DFT results

When the reaction CH3OH* → CH2OH* + H* on Ru(0001) precovered with 2.9 PF3 per nm² (1.02 nm² cell) is calculated with RPBE//rev-vdW-DF2 (remark: any barrier to entering the layer is left out), the saddle-point energy with respect to the gaseous reactant is 0.77 eV.
When the surface reaction Mo((CH3)3CN)2Cl2(a) → Mo(CH3C(CH2)(CH3)N)((CH3)3CN)Cl2(a) + H(a) on Mo(110) with a preadsorbed Cl density of 6.8 nm⁻² (supercell area of 1.75 nm²) is calculated with optB88-vdW//rev-vdW-DF2 (remark: the same calculation in rev-vdW-DF2 missed its lab check on clean surfaces' barriers), the saddle-point energy with respect to the gaseous reactant is -0.98 eV and the ETS(covered) − ETS(clean), both relative to the gas phase is 3.75 eV.